- trigonal GaCuSiP2S (10-10) surface (#144): r2SCAN+rVV10 (remark: may be polar) specific surface energy 1.00 J m⁻²
- orthorhombic SnCu2PbCaTe4 (001) surface (#22): r2SCAN+rVV10 specific surface energy 0.43 J m⁻²
- Ta5Nb2 (P6/mmm), (21-30) surface: r²SCAN specific surface energy 2.47 J m⁻²
- monoclinic IrAc4CSeI (001) surface (#6): r²SCAN specific surface energy 0.26 J m⁻²
- monoclinic HfTe2O6 (10-1) surface (#12): r²SCAN specific surface energy 0.04 J m⁻²
- ScHfB4 (Immm), (112) surface: GGA-PBEsol specific surface energy 3.07 J m⁻²
- Cu7Ag (Pmmm), (014) surface: r²SCAN specific surface energy 1.45 J m⁻²
- spinel Y2CaS4 (110) surface: r²SCAN specific surface energy 0.81 J m⁻²
- monoclinic W2SmCsO8 (110) surface (#15), different surface termination: r2SCAN+rVV10 specific surface energy 0.91 J m⁻²
- Fe4CoAlSi4 (P4mm), (105) surface: r²SCAN specific surface energy 1.88 J m⁻²
- La2BeO4 (P21/c), (10-1) surface: r²SCAN specific surface energy 0.93 J m⁻²
- cubic AuSr2Sb (331) surface (#225): r2SCAN+rVV10 specific surface energy 0.70 J m⁻²
- Sn3Ge (P-4m2), (112) surface: r²SCAN specific surface energy 0.74 J m⁻²
- Al2Mo3O12 (Pbcn), (100) surface: r²SCAN specific surface energy 0.37 J m⁻²
- tetragonal Pd4CaAs2 (211) surface (#136): r²SCAN specific surface energy 1.01 J m⁻²
- orthorhombic CdMgSb4 (010) surface (#22): r2SCAN+rVV10 specific surface energy 0.53 J m⁻²
- rhombohedral MoBO3 (10-17) surface (#167): r²SCAN specific surface energy 1.36 J m⁻²
- antifluorite Li2Te (110) surface: r2SCAN+rVV10 specific surface energy 0.44 J m⁻²
- rhombohedral SiS2F12 (10-14) surface (#148): r2SCAN+rVV10 specific surface energy 0.17 J m⁻²
- tetragonal Be2CuBS4 (102) surface (#82): r2SCAN+rVV10 specific surface energy 0.70 J m⁻²
- monoclinic Ni3Fe3B2 (110) surface (#4): r²SCAN specific surface energy 2.40 J m⁻²
- Ca2CrRe2O12 (C2/c), (11-1) surface, no spin: r²SCAN specific surface energy 0.26 J m⁻²
- Re6OsIr (P-3m1), (10-11) surface: r²SCAN specific surface energy 3.60 J m⁻²
- monoclinic TaSb2 (10-1) surface (#12): r²SCAN specific surface energy 0.89 J m⁻²